First-principles data

Q: What does r²SCAN+rVV10 give for InLiPo₂ (space group I-42d)?
A: The calculated band gap is 1.02 eV.

Task: estimate the r2SCAN result for Cr₃Zr₂Si₅ (space group P1).
Answer: calculated band gap 0.00 eV

Task: estimate the r2SCAN result for MgS (space group I4cm).
Answer: calculated band gap 3.98 eV

Task: estimate the r2SCAN result for Ga₃ScO₆ (space group Ia-3).
Answer: calculated band gap 3.48 eV

Q: What does r²SCAN+rVV10 give for IrPdZn₂S₅ (space group P1)?
A: The calculated band gap is 0.10 eV.

Task: estimate the r2SCAN result for Co₂FeMg (space group R3m).
Answer: calculated band gap 0.00 eV

Task: estimate the HSE06 result for NbAgN₂ (space group R-3m).
Answer: calculated band gap 1.63 eV

Q: What does r2SCAN give for Ga₂ZnSrS₅ (space group Pna2₁)?
A: The calculated band gap is 3.00 eV.

Q: What does r2SCAN give for Zr₃SrCS₅ (space group C2/m)?
A: The calculated band gap is 0.00 eV.

Task: estimate the SCAN result for AlPO₄ (space group I-4).
Answer: calculated band gap 6.46 eV
When AlPO4 (phase not stated) is measured, the optical gap is 8.1 eV.

Q: What does r²SCAN+U give for IrCo₂O₄ (space group Imma)?
A: The calculated band gap is 0.12 eV.

Q: What does r2SCAN give for AlScSiO₅ (space group P2₁/c)?
A: The calculated band gap is 4.79 eV.

Task: estimate the HSE06 result for WNa₂S₄ (space group Fd-3m).
Answer: calculated band gap 2.62 eV

Q: What does r²SCAN+rVV10 give for MoThHgSe₆ (space group P1)?
A: The calculated band gap is 0.88 eV.

Q: What does r²SCAN+rVV10 give for MgCu₂Lu₂S₅ (space group Cmcm)?
A: The calculated band gap is 1.52 eV.

Task: estimate the DD-r²SCANH with spin-orbit coupling result for BaCO₃ (space group P-6c2).
Answer: calculated band gap 7.58 eV